Task: estimate the r2SCAN+rVV10 result for AgCuCdSiTe4 (I-4).
Answer: magnetic moment per atom 0.0 μ_B/atom